Calculated properties

| compound | method | remark | log10 of an upper bound on the high-pressure rate constant in s⁻¹ (200 °C) | log10 of an upper bound on the high-pressure rate constant in s⁻¹ (300 °C) | log10 of an upper bound on the high-pressure rate constant in s⁻¹ (400 °C) |
|---|---|---|---|---|---|
| gas-phase reaction TiH4 → TiH3 + H | a collision-limit estimate on PBE0-D3(BJ) | not checked against measurements | -7.0 | -2.8 | 0.1 |
| the gas-phase reaction SnMe3(SiCl3) → SnMe3 + SiCl3 | a collision-limit estimate on r2SCAN-D4//PBE0-D3(BJ) | not checked against measurements | -10.2 | -5.0 | -1.4 |